## uncovered (111) face of iridium, surface Ir atom (bonded to 9 Ir, and to I of the adsorbate; 0.1 Å above the adsorbate-free surface's top heavy atom) beside intact adsorbed HI, coverage 0.98 per nm²
r2SCAN ΔSCF on r2SCAN+rVV10 geometries results
remark: its lab check passed, but had no case like this; at best metastable, as a reacted form is lower
core-level Ir 4f7/2 binding energy (from the Fermi level, calibrated to one measured line): 60.57 eV
core-level Ir 4f7/2 binding-energy shift (relative to the substrate's own line): -0.23 eV
initial-state part of the Ir 4f7/2 shift (relative to the substrate's own line): -0.31 eV
final-state (screening) part of the Ir 4f7/2 shift (relative to the substrate's own line): 0.08 eV